* a-InGaZnO₄ (low density, 5.53 g/cc), O atom (bonded to 1 In, 1 Ga and 1 Zn; 3.40 Å from the defect) at an O vacancy (charge 0; the missing O was bonded to 2 In, 1 Ga and 1 Zn; nearest metals Ga at 1.4 Å, Zn at 1.6 Å, In at 2.5 Å, In at 2.9 Å and Ga at 3.1 Å): DFT (r2SCAN) (remark: not checked against measurements; a learned potential made the glass; with the core hole its sign may differ) O 1s binding energy shift in the initial-state approximation, relative to the O mean in the pristine film 0.08 eV, initial-state O 1s core-level binding energy shift relative to the same atom in the defect-free structure -0.17 eV